* MoSi2O6 in C2/m: r2SCAN+rVV10 theoretical energy band gap 0.76 eV
* Li2Fe2Ru2O9 in P3c1: HSE06 theoretical energy band gap 2.10 eV
* tetragonal TaAlO$_4$ in I4$_1$md, tetragonal: HSE06 theoretical energy band gap 4.35 eV
* CsCuTe4 in P212121: DD-r2SCANH with spin-orbit coupling theoretical energy band gap 0.89 eV
* tetragonal ordered Fe$_3$Ge$_{0.5}$Si$_{0.5}$ in P4/mmm, tetragonal: r2SCAN theoretical energy band gap 0.00 eV
* tetragonal MoTaSr$_2$O$_6$ in I4/m, tetragonal: HSE06 theoretical energy band gap 1.74 eV
* tetragonal ScBa$_2$Si$_2$O$_7$Br in P4bm, tetragonal: HSE06 theoretical energy band gap 5.92 eV
* rhombohedral SnZn$_3$Rh$_4$ in R$\bar{3}$m, rhombohedral: r2SCAN theoretical energy band gap 0.00 eV
* RbNbO3 in Cc: r2SCAN theoretical energy band gap 3.76 eV
* KLi3S2 in P-3m1: r2SCAN theoretical energy band gap 4.18 eV
* triclinic V$_2$Ba$_2$Se$_5$ in P$\bar{1}$, triclinic: r2SCAN theoretical energy band gap 0.00 eV
* monoclinic Pt$_2$Y$_2$Te$_5$ in C2/m, monoclinic: r2SCAN+rVV10 theoretical energy band gap 0.00 eV
* monoclinic Rb$_3$Y$_2$As$_3$O$_{12}$ in C2/c, monoclinic: r2SCAN theoretical energy band gap 4.94 eV
* tetragonal Mo$_4$NaO$_6$ in P4/mbm, tetragonal, non-spin-polarized: r2SCAN theoretical energy band gap 0.00 eV
* monoclinic BiAu$_3$CaF$_2$ in P2$_1$/c, monoclinic: r2SCAN theoretical energy band gap 0.00 eV
* tetragonal ordered K$_{0.5}$Na$_{0.5}$WO$_3$ in P4/mmm, tetragonal: HSE06 theoretical energy band gap 0.00 eV
* cubic Si$_5$C$_2$F$_{12}$ in P$\bar{4}$3m, cubic: rev-vdW-DF2 theoretical energy band gap 6.35 eV
* rhombohedral SiAs$_2$S$_5$ in R$\bar{3}$m, rhombohedral: r2SCAN+rVV10 theoretical energy band gap 0.00 eV
* CdSnSb2 in I-42d: HSE06 theoretical energy band gap 0.18 eV
* rhombohedral MoSnMg$_2$Se$_6$ in R$\bar{3}$m, rhombohedral: r2SCAN+rVV10 theoretical energy band gap 0.00 eV
* trigonal Fe$_2$Ni$_6$O$_9$ in P$\bar{3}$1m, trigonal: r2SCAN+U theoretical energy band gap 2.28 eV
* orthorhombic Al$_2$O$_5$C in Pca2$_1$, orthorhombic: HSE06+D3 theoretical energy band gap 7.71 eV
* tetragonal BaC$_2$ in I4/mcm, tetragonal: DD-r2SCANH with spin-orbit coupling theoretical energy band gap 3.89 eV
* tetragonal MoTl$_2$O$_6$ in I4$_1$/a, tetragonal: r2SCAN theoretical energy band gap 1.27 eV
* trigonal CaLi$_4$SeI$_4$ in P3m1, trigonal: r2SCAN theoretical energy band gap 4.01 eV
* SrCaSc2O5 in P21/m: r2SCAN theoretical energy band gap 3.76 eV
* monoclinic AlSc$_2$La$_3$O$_9$ in P2$_1$/c, monoclinic: HSE06 theoretical energy band gap 6.06 eV
* Rb4PtC2I2 in C2/m: HSE06 theoretical energy band gap 1.73 eV
* monoclinic Bi$_2$PdSr in P2$_1$/m, monoclinic, non-spin-polarized: r2SCAN theoretical energy band gap 0.00 eV
* hexagonal AuKTe in P6$_3$/mmc, hexagonal: HSE06 theoretical energy band gap 0.00 eV
* rhombohedral TiCaO$_3$ in R$\bar{3}$, rhombohedral: B3LYP theoretical energy band gap 5.66 eV; vs observed: TiCaO3 (Pnma): band gap 3.5 eV (powder)
* hexagonal ordered MnSe$_{0.5}$S$_{0.5}$ in P$\bar{6}$m2, hexagonal: HSE06 theoretical energy band gap 2.12 eV